Formula, Space group, System, Theory, Remark, ⁶¹Ni anisotropic hyperfine interaction constant b (A∥ = a + 2b) [MHz]
diamond cubic Si, Fd3̄m, "complex formed by interstitial nickel and tin at a substitutional site (Niᵢ–Sn_Si), charge +1, spin 1/2, about Cs symmetry, nucleus: Ni with 5 Si at 2.26 to 2.38 Å and 1 Sn at 2.52 Å, part of the defect and with the most spin", DD-PBE0 on HSE06 geometries, "transition-metal guests' couplings missed their lab check; sensitive to the k-mesh; the orbital term is left out, and may be large", 16.6